First-principles data

Compound	Symmetry	Functional	V/N [Å³ per atom]
Ba2TmMoO6	I4/mmm, #139	r²SCAN+U	14.6
Ba3SiBr2	Immm, #71	r²SCAN+rVV10	38.4
K3SrMn2Cl9	P-3m1, #164	r²SCAN+U+rVV10	28.2
Cu4TeSeS2	I-4, #82	r2SCAN meta-GGA	19.6
CaPdAuGa2	I-4m2, #119	r2SCAN meta-GGA	19.6
YAgAu2Ga2	P-3m1, #164	r2SCAN meta-GGA	19.1
Rb2Pt(SeO3)2	C2/m	r²SCAN+rVV10	18.3
VFeZn	P3m1, #156	r2SCAN meta-GGA	12.7
CuInAl4Se8	C2, #5	r2SCAN meta-GGA	24.8
LiTlNpCl5	C2/c, #15	r²SCAN+rVV10	29.5
YMnAlS4	Imma, #74	r2SCAN meta-GGA	21.4
YbCO3	Pmmn	r2SCAN meta-GGA	10.5
La2RhPd	P2_1/m, #11	r2SCAN meta-GGA	24.7
Mg14ZnFeO16	Pmmm, #47	r²SCAN+U	9.4
K2LiScBr6	Fm-3m	r²SCAN+rVV10	29.4
Sc6Ir7Ga16	Fm-3m, #225	r2SCAN meta-GGA	16.2
Sr3BiO3Cl3	Pnma, #62	r2SCAN meta-GGA	22.4
Sr2NbMoO6	Fm-3m, #225	r²SCAN+U	13.2
NaCdScF6	P4_2nm, #102	r2SCAN meta-GGA	14.2
Fr2AgGaCl6	Fm-3m, #225	r²SCAN+rVV10	27.0
CsRbSnSe3	C2/m	r²SCAN+rVV10	37.5
Hf5Zr5Sn6	Amm2, #38	r2SCAN meta-GGA	22.3
U2AmO6	P2, #3	r²SCAN+U	13.5
Ba4BiI3	P2/c, #13	r²SCAN+rVV10	43.2
CoRu5Ga6	Immm, #71	r2SCAN meta-GGA	13.3
SrNi4GeP2	P4/mmm, #123	r2SCAN meta-GGA	15.6
Nb4AuAlC2	P-6m2, #187	r2SCAN meta-GGA	14.8
Fe6ZnGe6	P6/mmm	r2SCAN meta-GGA	13.9
RbCuHg2I6	P1	r²SCAN+rVV10	41.0
GdPa2O6	Immm, #71	r2SCAN meta-GGA	13.3
Hf2Ti3Fe2	C2/m, #12	r2SCAN meta-GGA	16.6
La3BiPN	P2_1/m, #11	r²SCAN+rVV10	30.6